monoclinic ZrO2, under biaxial strain of -1.5% in the (001) plane by PBEsol (remark: doubtful) → hole effective mass mh* harmonically averaged over directions 3.180 mₑ
YGaN2 in P3m1 by SCAN (remark: doubtful: it includes the strain energy of another functional's geometry) → formation energy -1.0 eV atom⁻¹